r²SCAN run on TiSn₂O₆ [Pbcn, orthorhombic], (2 1 0) slab finished: surface energy = 1.4 J/m²
a hydrogen-like model (on r2SCAN's band mass) run on lithium indium oxide [R3̄m, rhombohedral], F_O (remark: a hydrogen-like estimate) finished: dopant donor level below the conduction-band bottom, by HSE06 = 0.01 eV, defect's deepest level by HSE06, from the nearer band edge = 0.01 eV
r²SCAN run on Sc4ZrNb3Al6 [P6mm], (11-23) surface finished: surface energy = 1.9 J/m²
r²SCAN run on Zn5O4F2 [Pnnm] finished: electronic permittivity by r2SCAN = 3.74
r²SCAN run on γ-lithium aluminate, v_O× finished: change of the net moment by a vacancy = 0.00 μB
r²SCAN run on RbTi₅O₈ [C2/m, monoclinic] finished: volume = 12 Å³ per atom
r²SCAN run on ordered TiGe₁.₅Si₀.₅ [Pmma, orthorhombic] finished: density = 6.06 g/cm³, energy above competing phases = 54 meV/atom, cohesive energy = 4.71 eV/atom, states at Fermi level = 0.24 per eV per atom
HSE06 run on rhombohedral samarium aluminate (remark: 4f levels left out) finished: calculated least direct gap = 6.24 eV
RPBE against the same mixture relaxed again run on GeSi₈C₉ [P3m1, trigonal], compare: mixture finished: energy in RPBE above the mixture of its competing phases = 62 meV per atom
r²SCAN run on ScZr₁₁N₁₆ [P4̄, tetragonal] finished: density = 6.83 g/cm³, energy above competing phases = 106 meV/atom, cohesive energy = 6.82 eV/atom, states at Fermi level = 0.16 per eV per atom
r²SCAN run on SnF₃ [R3̄, rhombohedral] finished: bulk modulus = 9 GPa
HSE06 run on ordered Mg₀.₂Cd₀.₈O [R3̄m, rhombohedral] finished: calculated least direct gap = 1.52 eV, calculated band gap with spin-orbit coupling = 1.52 eV
DD-r2SCANH with spin-orbit coupling run on NaInAl₂Se₄ [I422, tetragonal] finished: calculated band gap = 2.5 eV
r²SCAN run on Mg₅Zn₁₁O(OH)₁₅F₁₅ [P1, triclinic], (0 2 1) slab finished: surface energy = 0.5 J/m²
r²SCAN run on Li3As4O12 [C2/m] (remark: the magnetic order is undecided) finished: magnetic moment = 0.1 μB per atom
r2SCAN+rVV10 run on Cs₂Mg₁₅H₃₂ [C2/m, monoclinic] finished: formation energy = -0.3 eV per atom
HSE06 run on ordered Hg₀.₅Zn₀.₅Br₂ [I4̄, tetragonal] finished: calculated band gap = 3.2 eV
r²SCAN run on Rh₇PdZn₆Te [P4mm, tetragonal], (0 0 1) slab (remark: on the Pd side of (001), next to Pd) finished: barrier to splitting adsorbed H2 in r2SCAN = 0.28 eV, transition-state energy for splitting H2 in r2SCAN = -0.25 eV, energy of H2's fragments side by side in r2SCAN = -0.63 eV
HSE06 run on Bi₁₃O₂₀ [P23, cubic] finished: calculated least direct gap = 1.68 eV
HSE06 run on Mg₃Ti₂O₇ [P1̄, triclinic] finished: calculated least direct gap = 4.94 eV
r2SCAN+U run on vanadium pentoxide [P4̄m2, tetragonal] finished: shear modulus = 40 GPa, Young's modulus = 101 GPa
r²SCAN run on Zr₃CuBe₅ [P6̄2m, hexagonal] finished: density = 5.05 g/cm³, energy above competing phases = 50 meV/atom, cohesive energy = 4.61 eV/atom, states at Fermi level = 0.57 per eV per atom
r2SCAN+U+rVV10 run on vanadium tetrafluoride [C2/c, monoclinic] finished: formation energy = -3.0 eV per atom; vs experiment: VF4 (P21/c): formation enthalpy -335.4 kcal/mol, or -2.909 eV/atom (298 K)
r²SCAN run on IrIn [Cmcm, orthorhombic] finished: density = 14.48 g/cm³, energy above competing phases = 174 meV/atom, cohesive energy = 4.80 eV/atom, states at Fermi level = 0.50 per eV per atom
r²SCAN run on Ta₆WFe₆ [R3̄m, rhombohedral], (011̄2) slab finished: surface energy = 3.0 J/m²
HSE06 with spin-orbit coupling run on ordered InAs₀.₈₇₅P₀.₁₂₅ [F4̄3m, cubic] finished: calculated band gap = 0.4 eV
r²SCAN run on Cu₃Mg₂SbO₆ [C2/m, monoclinic], (3 3 1̄) slab finished: surface energy = 1.2 J/m²
r²SCAN run on Cr₅S₈ [C2/m, monoclinic] finished: formation energy = -1.0 eV per atom
r2SCAN+rVV10 run on LiPaO₃ [I4₁/amd, tetragonal] finished: mean surface energy of the equilibrium shape = 0.81 J/m², share of the equilibrium shape on its main form of face = 62 %, flatness of the equilibrium shape = 2.2, elongation of the equilibrium shape = 1, sphericity of the equilibrium shape = 0.81, formation energy of a 5 nm particle = -3.363 eV per atom
r²SCAN run on Sc₃Nb₂Si₃ [P6₃/mcm, hexagonal] finished: magnetic moment = 0.0 μB per atom
r²SCAN run on CaPd₄Al [P4/mmm, tetragonal] finished: magnetic moment = 0.0 μB per atom
r²SCAN run on B2 ScRh [Pm-3m], elements: metals finished: energy of the cheapest swap of two unlike atoms = 4.06 eV